Calculated properties

At the TASK level, PbSi2 (#10) shows a density of states within about 0.4 eV of the Fermi energy of 0.091 states/eV per atom.

According to r2SCAN, In4Bi3N (P-43m) has a density of states within about 0.4 eV of the Fermi energy of 0.453 states/eV per atom.

At the PBEsol level, NaTiFeBiO6 (#146) shows a density of states within about 0.4 eV of the Fermi energy of 0.298 states/eV per atom, a degree of spin polarisation around EF of -95.27 % and a largest on-site spin moment of 1.563 μ_B.

According to TPSS, TaW2N3 (#155) has a density of states within about 0.4 eV of the Fermi energy of 0.468 states/eV per atom and a mixing enthalpy with respect to P-6m2 WN and P-6m2 TaN of -3.978 meV/atom.

According to LDA, HfTiZr2N (#47) has a density of states within about 0.4 eV of the Fermi energy of 0.906 states/eV per atom and a highest Γ-point phonon frequency of the simulation cell of 586.4 cm-1.

According to AM05, NaCl-type SnSb has a density of states within about 0.4 eV of the Fermi energy of 0.416 states/eV per atom.

At the rSCAN level, Ti3V3C4Si2 (#156) shows a density of states within about 0.4 eV of the Fermi energy of 0.393 states/eV per atom.

At the r2SCAN level, TaVAl (#74) shows a density of states within about 0.4 eV of the Fermi energy of 0.766 states/eV per atom and a highest Γ-point phonon frequency of the simulation cell of 535.3 cm-1.

At the PBEsol level, ZrZnIn2 (P4/mmm) shows a density of states within about 0.4 eV of the Fermi energy of 0.286 states/eV per atom and a highest Γ-point phonon frequency of the simulation cell of 233.5 cm-1.

At the WC level, WAlS4 (#65) shows a density of states within about 0.4 eV of the Fermi energy of 0.536 states/eV per atom.

According to PBEsol, WSbO4 (Pnc2) has a density of states within about 0.4 eV of the Fermi energy of 0.337 states/eV per atom and a highest Γ-point phonon frequency of the simulation cell of 927.0 cm-1.

At the rVV10 level, In4Co4BiSb3 (#215) shows a density of states within about 0.4 eV of the Fermi energy of 0.764 states/eV per atom.

At the HSE06 level, ScGa (#11) shows a density of states within about 0.4 eV of the Fermi energy of 0.547 states/eV per atom.

At the r2SCAN level, Y6P3TeS2 (#12) (applied [100]–[010] shear of +1.12%) shows a density of states within about 0.4 eV of the Fermi energy of 0.327 states/eV per atom, a strain-induced change in total energy of 0.541 meV/atom and a shear stress of 0.660 GPa.

Measurements on unstrained MnB2 (P6/mmm) find an ordered moment of 2.6 μB (for Mn, 77 K). At the r2SCAN+rVV10 level, MnB2 (P63/mmc) (on the lattice of WB2) shows a density of states within about 0.4 eV of the Fermi energy of 0.328 states/eV per atom, a degree of spin polarisation around EF of -23.22 % and a largest on-site spin moment of 2.969 μ_B.

At the HSE06 level, AuAg2In (#22) shows a density of states within about 0.4 eV of the Fermi energy of 0.257 states/eV per atom.

At the PBEsol level, Ta4NiIr7 (C2/m) shows a density of states within about 0.4 eV of the Fermi energy of 0.582 states/eV per atom.

According to HSE06, MgSc2Ti (Cmmm) has a density of states within about 0.4 eV of the Fermi energy of 0.671 states/eV per atom and a highest Γ-point phonon frequency of the simulation cell of 265.0 cm-1.

According to HSEsol, SmNi2P2 (#69) has a density of states within about 0.4 eV of the Fermi energy of 0.307 states/eV per atom and a largest on-site spin moment of 5.141 μ_B.

At the PBEsol level, WRu3O8 (#71) shows a density of states within about 0.4 eV of the Fermi energy of 0.498 states/eV per atom, a Voigt–Reuss–Hill shear modulus of 91.68 GPa, a VRH-averaged elastic modulus E of 247.5 GPa, a ν_VRH of 0.350, a longitudinal wave speed cL in a polycrystal of 7.021 km s⁻¹ and a polycrystalline transverse sound velocity of 3.375 km s⁻¹.

At the MS-PBEl level, A15 Nb3Au shows a density of states within about 0.4 eV of the Fermi energy of 1.147 states/eV per atom.

At the r2SCAN+SOC level, Nb4Ni4SiGe3 (#107) (uniaxially strained by -0.75% along [110]) shows a density of states within about 0.4 eV of the Fermi energy of 0.689 states/eV per atom, a strain-induced change in total energy of 0.428 meV/atom and a uniaxial stress σ (positive in tension) of -1.350 GPa.

At the LDA level, TaSi5C6 (#156) shows a density of states within about 0.4 eV of the Fermi energy of 0.186 states/eV per atom.

According to HSE06+D3(BJ), ZrSnSe2Te2 (#12) has a density of states within about 0.4 eV of the Fermi energy of 0.134 states/eV per atom.